1. zinc-blende indium nitride, oxygen at the nitrogen position (O_N), on 1 of 16 sublattice sites: DFT (r2SCAN) lattice constant a 5.015 Å, mean distance from the doped site to its 4 nearest neighbours 2.237 Å, change in volume per atom 0.608 %
2. TiNbMo₂ (space group Imm2): DFT (LDA) (remark: without LO-TO splitting) top optical phonon 273 cm-1
3. monoclinic hafnia (010) surface, d_slab = 10.3 Å: LAK calculated band gap 2.05 eV; vs experiment: bulk HfO2 (monoclinic, P21/c): band gap 6.0 eV (approximate)
4. TiSiC₂ (11-20) surface (space group P6₃mc), d_slab = 4.8 Å: DFT (PBEsol) (remark: doubtful: the gap is so narrow that the bands may be crossed or inverted) calculated band gap 0.09 eV